Calculated properties

compound  symmetry  case  theory  volume [Å³ per atom]
NbTi3O8  Immm, #71  biaxial ε∥ = -0.5%, (001) plane  GFN1-xTB (tight binding)  9.4
ordered Cs0.5Rb0.5BiF4  P2/m, #10  -  PBEsol  18.9